The etch step (*Si)2(*SiF)SiF + H2O(g) + H2O(g) → (*Si)2(*SiF)Si(OH) + HF(g) + H2O(g) (H2O replacing F, with a second H2O as the proton's relay) on silicon (100) surface in the 2×1 reconstruction with one fluorine atom at each end of every dimer (1.18 nm² surface cell) was studied in r2SCAN+rVV10 (remark: this method missed its lab check on barriers; the saddle covers only part of the step), where its ΔE‡ relative to the adsorbed reactants equals 0.38 eV, its E(TS) − E(separated reactants) equals -0.82 eV, its transition-state energy relative to the adsorbed products equals 0.14 eV and its overall energy barrier (largest increase from any state to a subsequent one, including desorption) equals 1.48 eV. The reaction O-H* + HfI4 → O-HfI3* + HI on (0001) surface of β-Si3N4 with 6.0 OH and 6.0 NH groups per square nanometre (1.50 nm² supercell) was studied in optB88-vdW//r2SCAN+rVV10 (remark: r2SCAN+rVV10 missed its lab check on barriers; a lower path may exist; includes a surface proton's move; the slab has a lower form), where its transition-state energy relative to the adsorbed state equals 1.57 eV. Within r2SCAN+rVV10, the reaction Ru(C6H6)(chd) → Ru(chd)* + C6H6* (Ru(C6H6)(chd) = (benzene)(1,3-cyclohexadiene)ruthenium) at a full inhibitor layer of bis(dimethylamino)dimethylsilane (bound by SiMe2(NMe2)2 → SiC4H12N* + C2H6N*; 1.1 per nm²) on bare TiN(100) (1.78 nm² cell) (remark: not checked against measurements; an unconfirmed saddle; its electronic state is in doubt) is found to have a transition-state energy relative to the adsorbed state of 1.74 eV. Within HSE06-D3(BJ)//r2SCAN+rVV10, the etch step (*O)3SiF + HF(g) → (*O)2SiF2 + *OH (HF breaking the Si-O back bond, with a neighbouring group of the surface as the proton's relay) on a-SiO2, surface OH number density = 4.1 per nm² (Si site with initial d(Si–F) = 1.58 Å and d(Si–O) = 1.60, 1.61, 1.63 Å, 1.45 nm² supercell) (remark: r2SCAN+rVV10 missed its lab check on barriers; one patch of a glass that a learned potential made; one site of one small amorphous model; the reference surface relaxed to a lower form; the surface is metastable, as it has a lower form) is found to have an intrinsic barrier from the adsorbed state of 0.97 eV, an energy of the transition state relative to the isolated reactants of 0.44 eV and a reverse reaction barrier of 1.77 eV. Within RPBE//r2SCAN+rVV10, the etch step *OH + *OH → *O + H2O(g) (H2O forming from OH and a neighbouring OH; once the site has reacted with 2 HCl) on bare α-Al2O3(0001) (1.37 nm² cell) (remark: not checked against measurements; the initial surface may have a lower form) is found to have an Ea of 1.13 eV, an ETS − E_products(ads) of 0.04 eV and an overall barrier including desorption (largest rise from any state to a later one) of 1.61 eV. Within r2SCAN+rVV10, the reaction C2H2(g) → C2H2* (addition to dangling bonds; one C atom bonds to each site) at an atom of a step's edge and a top atom bonded to it (bare Si and bare C) on otherwise H-covered 4H-SiC(000-1) with bilayer steps (2.62 nm² cell) (remark: this method missed its lab check on barriers) is found to have a forward reaction barrier from the adsorbed state of 0.16 eV, an apparent activation energy (TS relative to the separated reactants) of -0.22 eV, an Ea,rev of 2.60 eV and a max(Ej − Ei) over all states i and later states j of the reaction path of 0.16 eV. Within rev-vdW-DF2//r2SCAN+rVV10, the reaction Si (adatom) + Ge (top layer) → Si (top layer) + Ge (adatom) (an adatom's exchange into the top layer) on bare germanium (001) wafer surface, 2×1 reconstructed (2.56 nm² surface cell) (remark: not checked against measurements) is found to have an Ea of 0.61 eV and an Ea,rev of 0.75 eV. The etch step CCl4(g) → CCl3 (near the surface, with no covalent bond to it) + Cl (on 2 Hf), where the CCl3 is held as a cation (CCl4 breaking its C-Cl bond) on bare monoclinic HfO2(001) (1.06 nm² cell) was studied in RPBE//r2SCAN+rVV10 (remark: not checked against measurements; the surface is metastable, as it has a lower form), where its intrinsic barrier from the adsorbed state equals 0.70 eV, its energy of the transition state relative to the isolated reactants equals 1.08 eV and its largest cumulative energy rise between any state and a later one on the reaction pathway equals 1.11 eV. The reaction H2(g) → H* + H* (dissociative adsorption) at the two atoms of one dimer (bare As and bare As) on clean GaAs(001)(2×4)-β2 (top-layer dimer, 2.55 nm² cell) was studied in rev-vdW-DF2//r2SCAN+rVV10 (remark: r2SCAN+rVV10 missed its lab check on barriers), where its forward reaction barrier from the adsorbed state equals 2.44 eV, its apparent activation energy (TS relative to the separated reactants) equals 2.38 eV, its Ea,rev equals 1.35 eV and its max(Ej − Ei) over all states i and later states j of the reaction path equals 2.44 eV. Within optB88-vdW//r2SCAN+rVV10, the reaction HfCl4 → HfCl3* + Cl* on (2×2)-O/Ru(0001) with 1/4 ML of O at hcp sites (1.01 nm² supercell) (remark: r2SCAN+rVV10 missed its lab check on barriers) is found to have a transition-state energy relative to the adsorbed state of 0.43 eV and an apparent barrier (transition state vs. separated reactants) of -1.90 eV. Within HSE06-D3(BJ)//r2SCAN+rVV10, the etch step (*N)2(*NCl)GaCl → the surface without it + GaCl(g) (GaCl leaving; once the site has reacted with 1 Cl2) on clean GaN(10-10) surface (0.99 nm² surface cell) (remark: not checked against measurements; a spin crossing wasn't calculated; it's only for a move to another site; the saddle may be that of another motion) is found to have an Ea of 3.51 eV and an overall energy barrier (largest increase from any state to a subsequent one, including desorption) of 7.04 eV. The reaction [C4H9S]* + Mo(PhEt)2 → [C4H9S]Mo(PhEt)* + PhEt (Mo(PhEt)2 = bis(ethylbenzene)molybdenum) at a full inhibitor layer of butanethiol (bound by BuSH → C4H9S* + ½ H2; 5.9 per nm²) on bare (110) face of molybdenum (1.54 nm² supercell) was studied in r2SCAN+rVV10 (remark: not checked against measurements; from a constrained structure, not a true saddle; its electronic state is in doubt), where its transition-state energy relative to the adsorbed state equals 8.20 eV.